DFT results

- Mg3Ir2PdIn3, (10-10) film, about 13 Å thick (on the ordered crystal's own axes): DFT (PBEsol) density of states within about 0.2 eV of the Fermi level 0.422 states/eV per atom
- CsHgInCl6 (No. 149), (11-20) face, 6.8 Å slab: r2SCAN meta-GGA electron affinity 3.99 eV
- NiZnAs (No. 216), neutral Ni-on-As antisite defect (NiAs), periodic cell with 24 atoms: PBEsol+DMFT largest lasting moment of a d shell in the paramagnet 0.284 μB, largest instantaneous moment of a d shell 0.988 μB
- SnGeSe3 (No. 162): r2SCAN+rVV10 volume 26.0 Å³ per atom
- Nb2Ir6AlSi3 (I4mm): r2SCAN meta-GGA (remark: doubtful) energy of mixing from NbIr3Al2 and NbIr3Si2 in the P4/mmm structure -19.68 meV/atom
- In2AlTe4 (No. 121), (101) face, 17.0 Å slab: DFT-LDA (remark: doubtful: it includes the strain energy of another functional's geometry) surface energy 0.36 J/m²
- CsFeMo2O8 (P-3), neutral Cu interstitial, 36-atom cell, from the pure elements: HSE06 hybrid DFT (remark: not the ground state; doubtful: it includes the strain energy of another functional's geometry) formation energy 1.15 eV
- RuRhCo (No. 156), substitutional Zn on the Rh site (ZnRh), substituted fraction x = 1/9: DFT (PBEsol) substitution energy 0.04 eV
- U2O2Cl5 (No. 65): r2SCAN meta-GGA volume 26.8 Å³ per atom
- orthorhombic lanthanum tantalate, (110) face, 11.4 Å slab: HSE06 hybrid DFT calculated band gap 5.60 eV
- NaSi5Ge (Cmc21): MACE-MPA-0 (machine-learned potential) (remark: doubtful: it relaxed to a cell whose proportions differ from the given one's by over 8%) formation energy 0.01 eV per atom
- Ge6STe5 (No. 1), neutral Ge vacancy (VGe) (site 6 of 6), 24-atom cell, μi = μi(pure element): HSE06 hybrid DFT (remark: doubtful: it includes the strain energy of another functional's geometry) formation energy 0.20 eV
- AgNCO (No. 11), substitutional Se on the C site (SeC), substituted fraction x = 1/8: rVV10 substitution energy 2.71 eV
- ZrSiC2 (No. 156), neutral Si vacancy (VSi), 36-atom cell, μi = μi(pure element): DFT (PBEsol) formation energy 6.44 eV
- Y5Au2Sb (No. 140), neutral Y self-interstitial (Y_i), 32-atom cell, μi = μi(pure element): HSE06 hybrid DFT (remark: doubtful: it includes the strain energy of another functional's geometry) formation energy 3.34 eV
- Ni2AuGa (No. 123), neutral Au-on-Ni antisite defect (AuNi), 32-atom cell, μi = μi(pure element): MACE-MPA-0 (machine-learned potential) formation energy 0.66 eV
- Pb7GaSn (No. 149): HSE06 hybrid DFT calculated band gap 0.00 eV
- CsSrCl3 (cesium strontium chloride) (No. 127), (100) face, 3.9 Å slab: r2SCAN meta-GGA ionization energy 6.67 eV
- Hf4ZnAlN2 (No. 187), (11-20) face, 4.8 Å slab: r2SCAN meta-GGA work function 3.60 eV
- Ir3CoCu2Al6 (No. 25), substitutional Au on the Cu site (AuCu) (14-fold site), substituted fraction x = 1/8: DFT (PBEsol) density of states within about 0.4 eV of the Fermi level 0.380 states/eV per atom, spin polarisation near the Fermi level -3.62 %, net spin moment of the cell 1.507 μB, largest spin moment on one atom 0.400 μB
- Y2TeSe (No. 160), neutral Te-on-Se antisite defect (TeSe), 28-atom cell, μi = μi(pure element): BEEF-vdW (remark: doubtful: it includes the strain energy of another functional's geometry) formation energy 1.28 eV
- InBiS (No. 12), nanosheet, 5 monolayers: vdW-DF-cx calculated smallest direct gap 0.694 eV
- RbBeF3 (No. 19): SevenNet-0 (machine-learned potential) shear modulus (Hill average) 11.11 GPa, Young's modulus (Hill average) 27.88 GPa, Poisson's ratio (Hill average) 0.255, longitudinal speed of sound in a polycrystal 3.411 km/s, transverse speed of sound in a polycrystal 1.956 km/s, elastic Debye temperature 250.0 K
- palmierite-type Ba3Nb2O8 (No. 166): MACE-MPA-0 (machine-learned potential) formation energy -3.00 eV per atom
- RbSiH3 (rubidium silanide) (No. 11), (100) face, 13.8 Å slab: HSE06 hybrid DFT electron affinity 1.64 eV
- Ag6GaAl (No. 123), substitutional Li on the Ag site (LiAg) (next to 8 Ag and 4 Ga), substituted fraction x = 1/24: r2SCAN+D3(BJ) substitution energy -0.68 eV
- MgIn2As2 (No. 194), (10-10) face, 10.5 Å slab: DFT (PBEsol) calculated band gap 0.00 eV
- VMn2Zn (No. 123): DFT (PBEsol) (remark: doubtful) bulk modulus 172 GPa
- InGaAl3P5 (No. 8), neutral P vacancy (VP) (site 4 of 5), 30-atom cell, μi = μi(pure element): r2SCAN meta-GGA formation energy 4.64 eV
- LiPF6 (Fm-3m): DFT (PBEsol) volume 12.3 Å³ per atom
- Hf2RhZn, (110) slab, approximately 9 Å thick: optB88-vdW density of states within about 0.2 eV of the Fermi level 0.791 states/eV per atom
- MoRh2 (No. 62), (001) face, 12.3 Å slab: PET-OMat-S (machine-learned potential) surface energy 2.70 J/m²